HSE06 predicts that neutral Au on the Cu site (Au$_{\mathrm{Cu}}$) in AuCu$_2$Zn (space group P4/mmm) (supercell of 32 atoms) has a D(E) averaged from about 0.4 eV below to about 0.4 eV above E$_F$ of 0.242 states/eV per atom.
r²SCAN predicts that YPdGe$_2$ (space group C2/m) has a D(E) averaged from about 0.4 eV below to about 0.4 eV above E$_F$ of 0.322 states/eV per atom.
r²SCAN predicts that Nb-site Ta (Ta$_{\mathrm{Nb}}$) (4-fold site) in SrNb$_5$O$_8$ (space group P4/m) (substituted fraction x = 1/10) has a lattice parameter a of 6.563 angstrom, a unit-cell parameter c of 4.110 angstrom, an average distance from the dopant site to its 4 nearest neighbors of 2.090 angstrom and a volumetric strain based on volume per atom of 0.056 %.
LDA predicts that the (110) surface of Zr4CN3 (space group P4/mmm) (11.5 Å film) has a D(E) averaged from about 0.2 eV below to about 0.2 eV above E$_F$ of 0.363 states/eV per atom.
r²SCAN gives Co$_3$PdPtNi$_3$ (space group Fmmm) a magnetic moment per atom of 1.1 μB/atom.
r2SCAN+rVV10 gives Rh substituting for Sn in Cu2ZnSnS4 (space group I-42m) (1 in 5) a ΔE$_{sub}$ of 1.4 eV.
r²SCAN gives a neutral vacant Ag site (Vac$_{\mathrm{Ag}}$) (site 1 of 2) in PdAg$_2$ (space group Pnma) (supercell of 36 atoms) an average displacement of first-nearest-neighbor atoms away from the defect site of -0.037 angstrom and a maximum host-atom displacement of 0.168 angstrom.
DD-r2SCANH predicts that Cl-site I (I$_{\mathrm{Cl}}$) (site 2 of 2) in Cu$_2$SnCl$_6$ (space group R3) (substituted fraction x = 1/24) has a calculated HOMO-LUMO gap of 2.732 eV.
HSE06+D3 predicts that SnGeSe$_4$ (space group P2$_1$/m) has a lattice parameter a of 6.297 angstrom, a unit-cell parameter b of 3.700 angstrom, a unit-cell parameter c of 12.80 angstrom, a density ρ of 5.647 g/cc, an avg. NN distance r$_{NN}$ of 2.583 angstrom and an angle between the a and c axes of the conventional cell of 90.63 deg.
GGA-PBEsol gives a (111)-oriented film of Mn$_3$Sb (thickness ≈ 9 Å) a WF of 4.4 eV.
r²SCAN gives Sn-site Al (Al$_{\mathrm{Sn}}$) (site 5 of 7) in Sn$_7$Ge$_6$Si$_3$ (space group P3m1) (substituted fraction x = 1/21) a D(E) averaged from about 0.4 eV below to about 0.4 eV above E$_F$ of 0.097 states/eV per atom.
B1WC gives Hg2SeTe (space group P3m1) (remark: doubtful: the run may have ended in a false, metastable or unconverged electronic or spin state) a calculated bandgap of 0.3 eV.
GGA-PBEsol gives Al-site Cd (Cd$_{\mathrm{Al}}$) in GaAl$_2$C (space group P6$_3$/mmc) (substituted fraction x = 1/36) a D(E) averaged from about 0.4 eV below to about 0.4 eV above E$_F$ of 0.275 states/eV per atom.
GGA-PBEsol gives Se-site S (S$_{\mathrm{Se}}$) (8-fold site) in Pd$_3$Se$_2$ (space group Cmcm) (substituted fraction x = 1/12) a D(E) averaged from about 0.4 eV below to about 0.4 eV above E$_F$ of 0.604 states/eV per atom.
r²SCAN predicts that RuNi$_4$Ag$_3$ (space group P1) has a magnetic moment per atom of 0.6 μB/atom.
MACE-MPA-0 (machine-learned potential) predicts that Cu$_4$MnNiGe$_2$S$_8$ (space group Amm2) has a modulus of rigidity (Hill average) of 26.75 GPa, a Hill-averaged Young's modulus of 71.55 GPa, a frequency of the highest optical mode at Γ in the computed cell of 331.1 cm^-1, a ΔH$_{mix}$ relative to Cu$_2$MnGeS$_4$ (I$\bar{4}$2m) and Cu$_2$NiGeS$_4$ (I$\bar{4}$2m) of 3.600 meV per atom, a Poisson's ratio (Voigt–Reuss–Hill average) of 0.338 and a v$_L$ (polycrystal) of 5.043 km s⁻¹.